Computed values

SiO2/Si(001) interface at a compressive biaxial strain of 1.5%, Si atom (bonded to 3 Si at 2.36 to 2.38 Å; 0.0 Å from the defect's centre; 0.5 Å into the Si from the interface) at a Si dangling bond (backed by three Si) (charge -1; 0.5 Å into the Si from the interface) in a stack by HSE06 ΔSCF (remark: atoms' shifts narrowly missed their lab check; one small model of the interface; the frozen core made Si's shifts 12% too large in test molecules) → ΔBE(Si 2p) vs. the interior mean of defect-free Si -1.42 eV